First-principles data

LAK on r2SCAN geometries gives GaP (space group F-43m) doped with 7.7×10²⁰ cm⁻³ C occupying 3.12% of the P sublattice (neutral dopants arranged periodically, fixed undoped r2SCAN cell, without spin-orbit interaction) (remark: not checked against measurements) a CBM-referenced L-valley energy of the dopant-free host of 0.230 eV, a change with doping in the height of the L valley above the conduction band edge of -0.048 eV, a Γ-valley offset from the conduction band edge in the undoped material of 0.665 eV and a change with doping in the energy of the zone-centre valley relative to the conduction band edge of -0.077 eV.

DD-PBE0 on HSE06 geometries gives a W–Si defect pair (W<sub>Hf</sub>–Si<sub>Hf</sub>) in HfZrO<sub>4</sub> (Pc) (polar orthorhombic phase, alternating Hf/Zr (001) layers, charge state +1, S = 1/2, approximately C1 symmetry) a total spin population on the Hf atoms of 0.01 electrons, a total spin population on the O atoms of 0.21 electrons, a total spin population on the Si atoms of 0.00 electrons, a total spin population on the W atoms of 0.74 electrons and a total spin population on the Zr atoms of 0.04 electrons.

TASK gives substitutional N on an O site near the amorphous HfO<sub>2</sub>/amorphous InGa<sub>3</sub>Zn<sub>2</sub>O<sub>8</sub> interface (site with 1 Ga, 1 Hf and 1 Zn neighbors in amorphous InGa<sub>3</sub>Zn<sub>2</sub>O<sub>8</sub>, 0.6 Å away from interface 1) (remark: one site in one model; includes a wider rearrangement of the stack; not converged with the cell's size; an unsure charge correction; the same calculation in HSE06 missed its lab check) a trap energy E<sub>T</sub> − E<sub>V</sub> for the +5/+3 transition, with respect to the a-InGa<sub>3</sub>Zn<sub>2</sub>O<sub>8</sub> valence band of 1.71 eV.

LAK on r2SCAN geometries predicts that an O atom (bonded to 4 In; 3.11 Å from the defect) at interstitial H (charge +1; as a hydroxyl; nearest metals Zn at 2.3 Å, Zn at 2.5 Å, In at 2.8 Å, In at 2.8 Å and In at 3.0 Å) in a-In-Zn-O (cation ratio In:Zn = 1:3) (remark: such values missed their lab check; a learned potential made the glass; includes a lasting rearrangement of the glass) has an oxygen-17 quadrupolar coupling C_Q of -1.88 MHz.

DFT (PBEsol) predicts that the band of the O-H stretch of weakly hydrogen-bonded OH bonded to Ga and In (one mode per cell) at the reacting site after the step O-SiH2(NEt2)* + H2O → O-SiH2(OH)* + HNEt2 (earlier: SiH2(NEt2)2 binds at O-H and loses NEt2 as HNEt2) on amorphous InGaZnO4 with 6.9 OH per nm² (1.2 nm² cell) (remark: such values missed their lab check in r2SCAN+rVV10; one small patch, and a learned potential made the glass; the product may have lower forms) has a harm. freq. of 3553 1/cm.

optB88-vdW//rev-vdW-DF2 predicts that the reaction Rh(C2H4)2(acac)* → Rh(CH3C(O)CHC(CH2)O)(C2H4)2* + H* on Rh(111) precovered with 15.9 Si per nm² (1.57 nm² cell, acac: acetylacetonate) (remark: this method puts whole depositions too far uphill) has a Δ<sub>r</sub>E for separately adsorbed species of -0.70 eV.

hybrid DFT (HSE06) predicts that a Ti–Si defect pair (Ti<sub>Si</sub>–Si<sub>C</sub>) in 4H-SiC (P6<sub>3</sub>mc) (ground-state structure at each charge state q) (remark: not checked against measurements) has a ΔE<sub>f</sub> (q = 0) at a hydrostatic volume change ΔV/V<sub>0</sub> = -1.5% of 407 meV, a ΔE<sub>f</sub> (q = 0) at a hydrostatic volume change ΔV/V<sub>0</sub> = +1.5% of -398 meV, a change in defect formation energy at -2% biaxial strain in the (001) plane for charge state 0 of 1285 meV, a change in defect formation energy at +2% biaxial strain in the (001) plane for charge state 0 of -1232 meV, a formation enthalpy change of the defect in charge state 0 with uniaxial loading along [100] to -1% strain, preferred orientation of 246 meV and a formation enthalpy change of the defect in charge state 0 with uniaxial loading along [100] to +1% strain, preferred orientation of -252 meV.

DD-PBE0 on HSE06 geometries predicts that In on P's site in zinc-blende InP (F-43m) (charge +1, spin 3/2, about Td symmetry, nucleus: P with 4 In at 2.54 to 2.56 Å, 4.24 Å from the atom with the most spin, mean of 12 alike) has a local spin population from Voronoi analysis of 0.065 electrons.